Relaxed structures from a DFT study of B on Ga's site at the Ga core of the perfect 60° dislocation in GaAs (F-43m)

They can include metastable forms and reference structures, such as a clean host or a free molecule. Learned potentials proposed many of the starting structures, and made any amorphous part.

The defect in the dipole's cell (As288BGa287, charge -2), relaxed in r2SCAN:
576
Lattice="18.9511 -19.7375 -0.8986 22.6495 19.7375 0.508 0 0 16.0337" pbc="T T T"
As 24.883 -0.416 -0.195
Ga 27.136 0.497 -0.203
As 23.025 -3.701 0.01
Ga 18.338 -2.879 -0.001
Ga 25.333 -2.861 0.017
Ga 23.186 -6.165 0.139
As 16.101 -3.754 0.086
As 20.645 -16.862 0.202
Ga 23.023 -16.029 0.202
As 23.19 -13.561 0.231
As 25.607 -10.276 0.228
Ga 20.929 -9.449 0.219
As 20.877 -6.988 0.16
As 27.958 -6.917 0.206
Ga 16.267 -6.194 0.221
As 30.334 -3.428 0.198
Ga 16.133 -16.027 0.26
As 16.278 -13.576 0.319
Ga 25.554 -12.766 0.251
Ga 18.581 -12.737 0.261
As 18.624 -10.283 0.262
Ga 27.952 -9.434 0.273
Ga 30.299 -5.977 0.287
Ga 14.068 -9.485 0.382
As 14.012 -7.062 0.387
Ga 11.643 -3.021 0.413
As 11.136 -0.647 0.384
As 11.786 -10.297 0.509
Ga 9.474 -6.374 0.618
Ga 32.838 -2.654 0.561
As 7.162 -7.058 0.724
As 9.47 -3.991 0.743
As 40.425 -0.434 0.655
Ga 35.879 0.473 0.714
As 36.479 2.876 0.823
Ga 5.166 -2.86 0.876
As 33.425 -0.166 0.939
Ga 1.192 0.441 1.041
Ga 32.142 3.936 1.004
Ga 34.446 7.033 0.957
As 5.704 -0.444 1.069
Ga 8.129 0.33 1.067
As 8.821 2.74 1.136
As 32.143 6.328 1.073
As 29.933 3.035 1.181
Ga 27.566 7.07 1.249
Ga 29.816 10.27 1.163
Ga 11.36 3.452 1.277
As 11.317 6.003 1.255
Ga 13.652 6.93 1.338
As 13.658 9.451 1.282
As 27.523 9.491 1.261
Ga 25.329 13.589 1.342
Ga 25.46 3.738 1.415
As 18.406 6.156 1.415
As 25.316 6.185 1.357
Ga 20.713 6.985 1.41
As 20.669 9.447 1.381
Ga 16 10.283 1.354
Ga 22.973 10.283 1.355
As 23.026 12.739 1.382
As 16.062 12.772 1.358
Ga 18.422 13.565 1.399
As 25.499 16.04 1.419
As 16.258 2.836 1.474
As 23.221 2.859 1.512
Ga 18.56 3.689 1.502
As 18.62 16.028 1.455
Ga 20.991 16.866 1.466
As 14.448 -0.541 1.553
Ga 16.679 0.388 1.675
Ga 23.635 0.418 1.745
As 21.375 -0.439 1.756
As 28.482 -0.302 1.853
As 19.521 -3.718 2.024
Ga 21.799 -2.881 1.985
As 26.616 -3.638 2.06
Ga 14.933 -2.928 2.073
Ga 28.961 -2.745 2.141
Ga 19.538 -16.024 2.216
Ga 22.041 -12.734 2.236
As 22.095 -10.267 2.224
Ga 24.426 -9.448 2.222
As 17.417 -7.021 2.224
As 24.395 -6.971 2.158
Ga 19.696 -6.174 2.156
Ga 26.723 -6.121 2.185
Ga 30.586 0.882 2.185
As 17.205 -16.881 2.25
As 19.711 -13.564 2.256
Ga 15.157 -12.76 2.338
As 29.12 -10.315 2.295
Ga 17.473 -9.471 2.271
As 31.477 -6.881 2.317
As 15.187 -10.318 2.369
Ga 12.87 -6.267 2.408
As 12.75 -3.854 2.396
Ga 10.639 -9.527 2.535
Ga 33.851 -6.106 2.455
As 34.021 -3.625 2.507
As 10.614 -7.128 2.595
Ga 36.452 -2.855 2.567
As 36.986 -0.426 2.668
Ga 39.356 0.421 2.67
B 32.635 0.805 2.724
Ga 6.074 -6.213 2.753
Ga 8.459 -3.097 2.791
Ga 35.421 3.717 2.844
As 6.157 -3.781 2.854
As 33.139 2.86 2.923
As 35.51 6.156 2.935
As 2.265 -0.415 3.041
As 9.045 -0.73 3.095
Ga 4.644 0.434 3.073
As 5.203 2.86 3.102
Ga 7.651 3.618 3.137
Ga 30.995 7.103 3.088
As 30.967 9.506 3.144
Ga 28.778 3.889 3.162
As 7.761 6.11 3.161
As 28.719 6.301 3.232
Ga 10.14 6.894 3.239
As 12.674 2.707 3.319
Ga 12.488 10.33 3.267
Ga 26.395 10.304 3.281
As 26.425 12.74 3.329
Ga 13.149 0.238 3.438
As 26.609 2.908 3.421
Ga 14.992 3.639 3.437
As 14.88 6.125 3.365
As 21.884 6.16 3.419
Ga 17.206 6.973 3.407
Ga 24.164 7.005 3.365
As 17.178 9.452 3.368
As 24.113 9.456 3.351
Ga 19.507 10.269 3.386
As 19.571 12.734 3.4
Ga 21.898 13.568 3.396
Ga 24.427 16.89 3.44
As 19.772 2.859 3.529
Ga 22.048 3.703 3.5
As 22.094 16.025 3.46
As 17.904 -0.445 3.725
Ga 20.166 0.411 3.719
Ga 27.1 0.493 3.734
As 24.858 -0.425 3.778
As 23.019 -3.705 4.018
Ga 18.337 -2.88 4.006
Ga 25.327 -2.866 4.02
Ga 23.183 -6.168 4.146
As 16.1 -3.756 4.093
As 20.646 -16.862 4.211
Ga 23.024 -16.029 4.211
As 23.19 -13.561 4.239
As 25.607 -10.276 4.236
Ga 20.927 -9.452 4.225
As 20.875 -6.991 4.167
As 27.958 -6.917 4.213
Ga 16.265 -6.197 4.228
As 30.337 -3.433 4.191
Ga 16.119 -16.032 4.263
As 16.273 -13.581 4.327
Ga 25.554 -12.766 4.259
Ga 18.577 -12.74 4.266
As 18.622 -10.285 4.269
Ga 27.953 -9.434 4.28
Ga 30.3 -5.979 4.292
Ga 14.063 -9.491 4.387
As 14.01 -7.067 4.393
Ga 11.643 -3.021 4.422
Ga 32.845 -2.644 4.447
As 11.136 -0.647 4.393
As 11.781 -10.308 4.512
As 33.386 -0.162 4.461
Ga 9.473 -6.373 4.627
Ga 35.85 0.457 4.636
As 7.162 -7.057 4.732
As 40.427 -0.435 4.666
As 9.47 -3.991 4.752
As 36.463 2.864 4.831
Ga 5.165 -2.86 4.885
Ga 32.137 3.88 4.96
As 32.136 6.289 5.039
Ga 34.434 7.02 4.957
As 5.703 -0.444 5.079
Ga 8.128 0.33 5.076
Ga 1.194 0.441 5.054
As 8.82 2.74 5.144
As 29.885 3.086 5.162
Ga 29.815 10.272 5.17
Ga 11.359 3.451 5.286
As 11.317 6.003 5.264
Ga 13.652 6.93 5.347
Ga 27.564 7.07 5.252
As 13.658 9.451 5.291
As 27.523 9.491 5.269
Ga 25.457 3.737 5.42
As 18.406 6.156 5.425
As 25.316 6.185 5.365
Ga 20.713 6.984 5.419
As 20.669 9.446 5.39
Ga 15.999 10.285 5.365
Ga 22.974 10.282 5.364
As 23.026 12.739 5.391
As 16.062 12.775 5.363
Ga 18.422 13.567 5.407
Ga 25.329 13.588 5.351
As 25.499 16.039 5.429
As 16.258 2.836 5.483
As 23.219 2.86 5.519
Ga 18.56 3.689 5.51
As 18.62 16.029 5.466
Ga 20.99 16.867 5.476
As 14.448 -0.542 5.562
Ga 16.679 0.388 5.683
Ga 23.638 0.419 5.74
As 21.377 -0.438 5.76
As 28.261 -0.369 5.816
As 19.521 -3.715 6.032
Ga 21.799 -2.88 5.993
As 26.605 -3.659 6.066
Ga 14.932 -2.929 6.08
Ga 28.954 -2.769 6.138
Ga 30.259 0.873 6.073
Ga 19.531 -16.026 6.221
Ga 22.037 -12.737 6.243
As 22.091 -10.271 6.232
Ga 24.422 -9.455 6.23
As 17.42 -7.013 6.232
As 24.388 -6.98 6.166
Ga 19.699 -6.17 6.164
Ga 26.715 -6.135 6.194
As 17.194 -16.884 6.254
As 19.706 -13.566 6.263
Ga 15.178 -12.732 6.347
As 29.121 -10.313 6.303
Ga 17.482 -9.46 6.279
As 31.477 -6.875 6.323
As 15.198 -10.297 6.377
Ga 12.869 -6.27 6.415
Ga 33.842 -6.068 6.443
As 12.75 -3.857 6.404
Ga 10.638 -9.532 6.539
As 33.993 -3.567 6.471
As 10.613 -7.132 6.601
Ga 36.434 -2.845 6.567
As 36.927 -0.415 6.64
Ga 39.319 0.423 6.661
Ga 32.574 0.728 6.691
Ga 6.074 -6.212 6.761
Ga 8.459 -3.097 6.8
As 6.157 -3.78 6.864
Ga 35.459 3.781 6.855
As 35.538 6.205 6.942
As 33.17 3.076 6.968
As 9.045 -0.73 7.104
As 2.266 -0.417 7.053
Ga 4.644 0.433 7.083
As 5.204 2.86 7.111
Ga 7.652 3.618 7.145
Ga 31.004 7.078 7.073
As 30.971 9.487 7.141
Ga 28.765 3.9 7.183
As 7.761 6.11 7.169
As 28.716 6.308 7.241
Ga 10.141 6.895 7.247
As 12.676 2.706 7.327
Ga 12.49 10.333 7.275
Ga 26.395 10.304 7.29
As 26.424 12.74 7.338
Ga 13.151 0.238 7.448
As 26.6 2.908 7.433
Ga 14.993 3.639 7.446
As 14.881 6.125 7.374
As 21.885 6.161 7.428
Ga 17.207 6.974 7.417
Ga 24.165 7.006 7.374
As 17.179 9.453 7.377
As 24.113 9.456 7.36
Ga 19.508 10.27 7.395
As 19.569 12.735 7.409
Ga 21.898 13.568 7.406
As 19.772 2.861 7.539
Ga 22.048 3.702 7.509
As 22.093 16.025 7.47
Ga 24.427 16.888 7.45
As 17.906 -0.443 7.733
Ga 20.168 0.413 7.726
As 24.815 -0.434 7.799
Ga 27.039 0.49 7.762
As 23.016 -3.71 8.026
Ga 18.338 -2.878 8.015
Ga 25.323 -2.872 8.029
As 16.101 -3.752 8.102
As 20.639 -16.863 8.217
Ga 23.02 -16.03 8.218
As 23.188 -13.563 8.247
As 25.606 -10.278 8.244
Ga 20.927 -9.453 8.234
As 20.873 -6.993 8.176
As 27.957 -6.921 8.222
Ga 16.268 -6.193 8.237
Ga 23.181 -6.172 8.156
As 30.341 -3.434 8.204
Ga 16.121 -16.034 8.273
As 16.276 -13.58 8.335
Ga 25.553 -12.768 8.267
Ga 18.579 -12.741 8.276
As 18.623 -10.285 8.278
Ga 27.952 -9.437 8.289
Ga 30.298 -5.98 8.301
Ga 14.068 -9.482 8.397
As 14.012 -7.06 8.402
Ga 11.644 -3.022 8.429
As 11.137 -0.648 8.402
As 11.785 -10.294 8.522
Ga 32.872 -2.722 8.507
Ga 9.475 -6.376 8.633
As 7.165 -7.063 8.736
As 40.401 -0.429 8.663
As 33.507 -0.305 8.689
Ga 35.908 0.443 8.682
As 9.471 -3.993 8.759
As 36.465 2.867 8.839
Ga 5.165 -2.862 8.895
Ga 32.134 3.957 9.008
Ga 34.443 7.036 8.969
As 5.702 -0.446 9.09
Ga 8.128 0.33 9.086
Ga 1.177 0.441 9.055
As 32.132 6.348 9.069
As 8.821 2.74 9.153
As 29.896 3.111 9.173
Ga 29.82 10.264 9.17
Ga 11.36 3.452 9.294
As 11.318 6.004 9.272
Ga 27.565 7.073 9.265
As 13.658 9.454 9.298
As 27.524 9.492 9.278
Ga 25.454 3.739 9.434
As 18.408 6.159 9.435
As 25.317 6.186 9.374
Ga 13.652 6.932 9.355
Ga 20.715 6.985 9.429
As 20.67 9.448 9.4
Ga 15.996 10.299 9.365
Ga 22.975 10.282 9.374
As 23.025 12.74 9.401
As 16.051 12.795 9.36
Ga 18.415 13.573 9.412
Ga 25.329 13.586 9.361
As 25.498 16.038 9.439
As 16.261 2.838 9.492
As 23.217 2.86 9.531
Ga 18.563 3.691 9.521
As 18.608 16.037 9.467
Ga 20.981 16.871 9.481
As 14.452 -0.539 9.571
Ga 16.684 0.39 9.693
As 21.364 -0.44 9.776
As 28.27 -0.357 9.813
Ga 23.619 0.419 9.764
As 19.521 -3.715 10.041
Ga 21.798 -2.881 10.003
Ga 30.279 0.883 10.036
As 26.606 -3.656 10.076
Ga 14.934 -2.926 10.09
Ga 28.954 -2.765 10.145
Ga 19.533 -16.025 10.231
As 22.092 -10.27 10.241
Ga 24.424 -9.454 10.239
As 17.42 -7.013 10.241
As 24.389 -6.979 10.175
Ga 19.699 -6.17 10.173
Ga 26.717 -6.134 10.202
As 17.199 -16.882 10.265
As 19.709 -13.565 10.272
Ga 22.039 -12.736 10.253
As 29.12 -10.316 10.312
Ga 17.483 -9.459 10.288
As 31.476 -6.88 10.334
Ga 15.181 -12.731 10.355
As 15.199 -10.296 10.386
Ga 12.871 -6.265 10.425
As 12.751 -3.852 10.413
Ga 33.849 -6.101 10.474
As 34.01 -3.619 10.526
Ga 10.641 -9.524 10.551
As 10.615 -7.126 10.611
Ga 36.442 -2.855 10.586
As 36.961 -0.425 10.686
Ga 39.338 0.422 10.687
Ga 6.077 -6.219 10.769
Ga 8.461 -3.099 10.807
Ga 32.567 0.719 10.773
As 6.159 -3.786 10.87
Ga 35.465 3.783 10.864
As 33.176 3.076 10.977
As 35.541 6.208 10.952
As 9.047 -0.732 11.111
As 2.251 -0.413 11.058
Ga 4.635 0.434 11.089
As 5.2 2.859 11.118
Ga 30.997 7.11 11.1
Ga 7.65 3.617 11.153
Ga 28.769 3.903 11.196
As 7.76 6.109 11.177
As 30.968 9.512 11.159
As 12.676 2.708 11.335
As 28.719 6.312 11.254
Ga 10.14 6.894 11.255
Ga 12.488 10.331 11.284
Ga 26.399 10.3 11.303
As 26.427 12.736 11.347
As 26.604 2.912 11.445
As 14.881 6.128 11.382
As 21.889 6.16 11.438
Ga 17.204 6.983 11.423
Ga 24.169 7.004 11.386
As 17.173 9.465 11.383
As 24.116 9.455 11.369
Ga 19.505 10.275 11.402
As 19.563 12.742 11.416
Ga 21.893 13.572 11.413
Ga 13.151 0.239 11.455
Ga 14.993 3.641 11.454
Ga 22.052 3.703 11.524
As 22.084 16.03 11.477
Ga 24.42 16.891 11.457
As 19.776 2.86 11.55
As 17.908 -0.442 11.747
Ga 20.171 0.413 11.746
As 24.826 -0.43 11.81
Ga 27.052 0.496 11.771
As 23.017 -3.707 12.035
Ga 18.34 -2.877 12.025
Ga 25.325 -2.87 12.04
As 16.102 -3.751 12.111
As 20.642 -16.862 12.228
Ga 23.022 -16.029 12.227
Ga 20.928 -9.452 12.243
As 20.875 -6.991 12.185
As 27.958 -6.919 12.231
Ga 16.269 -6.192 12.246
Ga 23.182 -6.17 12.164
As 30.34 -3.433 12.214
Ga 16.124 -16.034 12.283
As 16.278 -13.579 12.344
As 23.189 -13.562 12.256
Ga 25.553 -12.767 12.276
Ga 18.581 -12.74 12.285
As 18.624 -10.284 12.286
As 25.606 -10.277 12.253
Ga 27.953 -9.436 12.298
Ga 30.299 -5.98 12.31
Ga 14.069 -9.481 12.406
As 14.013 -7.059 12.411
Ga 11.645 -3.02 12.439
As 11.137 -0.646 12.41
As 11.787 -10.292 12.531
Ga 32.87 -2.721 12.534
Ga 9.475 -6.374 12.644
As 40.405 -0.43 12.69
Ga 35.9 0.447 12.705
As 7.165 -7.061 12.751
As 9.471 -3.992 12.769
As 33.493 -0.3 12.78
As 36.467 2.869 12.849
Ga 5.165 -2.862 12.899
Ga 32.141 3.961 13.011
Ga 34.445 7.039 12.978
As 5.701 -0.445 13.092
Ga 8.127 0.329 13.091
Ga 1.18 0.442 13.073
As 32.134 6.351 13.08
As 8.82 2.739 13.16
As 29.91 3.102 13.179
Ga 29.82 10.267 13.193
Ga 11.359 3.452 13.302
As 11.317 6.004 13.28
Ga 27.573 7.063 13.285
As 13.658 9.453 13.308
As 27.528 9.486 13.293
As 18.406 6.159 13.439
As 25.322 6.184 13.388
Ga 13.652 6.932 13.364
Ga 20.713 6.986 13.435
As 20.669 9.449 13.405
Ga 15.996 10.296 13.385
Ga 22.973 10.284 13.379
As 23.025 12.741 13.405
As 16.052 12.79 13.394
Ga 18.415 13.572 13.427
Ga 25.329 13.588 13.366
As 25.498 16.04 13.443
As 16.259 2.837 13.5
As 23.227 2.86 13.545
Ga 18.56 3.691 13.527
Ga 25.466 3.737 13.453
As 18.609 16.035 13.49
Ga 20.981 16.871 13.495
As 14.449 -0.541 13.579
Ga 16.679 0.389 13.702
As 21.387 -0.434 13.792
As 28.287 -0.356 13.824
Ga 23.652 0.422 13.788
As 19.525 -3.712 14.05
Ga 21.803 -2.877 14.013
As 26.608 -3.653 14.085
Ga 14.933 -2.927 14.098
Ga 30.288 0.889 14.087
Ga 19.534 -16.025 14.24
As 22.092 -10.269 14.25
Ga 24.423 -9.452 14.248
As 17.422 -7.011 14.25
As 24.39 -6.977 14.184
Ga 19.701 -6.167 14.182
Ga 26.717 -6.131 14.211
Ga 28.957 -2.763 14.158
As 17.199 -16.883 14.276
As 19.708 -13.565 14.282
Ga 22.039 -12.735 14.262
As 29.121 -10.313 14.322
Ga 17.485 -9.457 14.296
As 31.476 -6.875 14.345
Ga 15.183 -12.728 14.362
As 15.201 -10.294 14.395
Ga 12.87 -6.268 14.434
As 12.751 -3.855 14.422
Ga 33.842 -6.076 14.502
Ga 10.641 -9.529 14.561
As 10.614 -7.13 14.621
As 33.992 -3.578 14.574
Ga 36.432 -2.848 14.603
As 36.93 -0.417 14.72
Ga 39.322 0.423 14.708
Ga 6.074 -6.212 14.778
Ga 8.459 -3.097 14.816
As 6.157 -3.78 14.879
Ga 32.563 0.747 14.868
Ga 35.471 3.789 14.875
As 33.179 3.098 14.988
As 35.543 6.212 14.961
As 9.045 -0.73 15.119
As 2.266 -0.416 15.065
Ga 4.644 0.433 15.096
As 5.203 2.86 15.127
Ga 31.006 7.09 15.122
Ga 7.652 3.618 15.161
Ga 28.8 3.874 15.223
As 7.761 6.111 15.186
As 30.971 9.496 15.174
As 12.675 2.706 15.344
As 28.73 6.289 15.273
Ga 10.141 6.895 15.264
Ga 12.489 10.333 15.293
Ga 26.395 10.304 15.308
As 14.88 6.125 15.39
As 21.885 6.161 15.444
Ga 17.206 6.973 15.431
Ga 24.165 7.007 15.392
As 17.179 9.452 15.391
As 24.113 9.457 15.376
Ga 19.508 10.27 15.41
As 19.569 12.735 15.424
As 26.425 12.741 15.354
Ga 21.898 13.568 15.421
Ga 13.149 0.238 15.463
As 26.624 2.903 15.461
Ga 14.992 3.64 15.462
Ga 22.048 3.703 15.529
As 22.093 16.025 15.484
Ga 24.427 16.889 15.464
As 19.772 2.861 15.555
Ga 20.167 0.413 15.748
As 17.905 -0.444 15.752
